{"formula": "pristine W(110)", "case": "reaction MoCl5 → MoCl4* + Cl* at a full inhibitor layer of butanal (bound by butanal → C4H7O* + ½ H2; 4.0 per nm²), less one molecule per cell,, surface cell area 1.48 nm²", "xc": "r²SCAN+rVV10", "remark": "other bonds change too; the inhibitors move aside, over an unknown barrier", "d(Mo–Cl) of the reacting pair at the TS [Å]": 3.23, "d(Mo–W) of the reacting pair at the TS [Å]": 2.94, "d(Cl–W) of the reacting pair at the TS [Å]": 2.45}
{"formula": "pristine Pt(111)", "case": "reaction MoCl5 → MoCl4* + Cl* at a full inhibitor layer of butanethiol (bound by BuSH → C4H9S* + ½ H2; 5.4 per nm²), surface cell area 1.67 nm²", "xc": "r²SCAN+rVV10", "remark": "an unconfirmed saddle; includes a rearrangement of the surface; the inhibitors move aside, over an unknown barrier", "d(Mo–Cl) of the reacting pair at the TS [Å]": 3.24, "d(Mo–Pt) of the reacting pair at the TS [Å]": 2.70, "d(Cl–Pt) of the reacting pair at the TS [Å]": 2.32}
{"formula": "adsorbate-free (111) surface of CoSi2 whose outermost trilayer is Si-Co-Si", "case": "reaction MoCl5 → MoCl4* + Cl* at a full inhibitor layer of aniline (bound by aniline → C6H6N* + H*; 3.6 per nm²), surface cell area 1.10 nm²", "xc": "r²SCAN+rVV10", "remark": "an unconfirmed saddle", "d(Mo–Cl) of the reacting pair at the TS [Å]": 2.66, "d(Mo–Si) of the reacting pair at the TS [Å]": 2.96, "d(Cl–Si) of the reacting pair at the TS [Å]": 2.60}
{"formula": "bare TiN(100) slab", "case": "reaction MoO2Cl2 → MoO2Cl* + Cl* at a full inhibitor layer of isopropanol (bound by iPrOH → C3H7O* + ½ H2; 5.0 per nm²), surface cell area 1.78 nm²", "xc": "r²SCAN+rVV10", "d(Mo–Cl) of the reacting pair at the TS [Å]": 3.84, "d(Mo–Ti) of the reacting pair at the TS [Å]": 3.67, "d(Cl–Ti) of the reacting pair at the TS [Å]": 2.32}
{"formula": "pristine Co(0001)", "case": "reaction MoCl5 → MoCl4* + Cl* at a full inhibitor layer of trimethoxy(propyl)silane (bound by Si(nPr)(OMe)3 → SiC6H15O3* + ½ H2; 1.4 per nm²), less one molecule per cell,, surface cell area 1.47 nm²", "xc": "r²SCAN+rVV10", "remark": "an unconfirmed saddle", "d(Mo–Cl) of the reacting pair at the TS [Å]": 3.01, "d(Cl–Co) of the reacting pair at the TS [Å]": 3.37}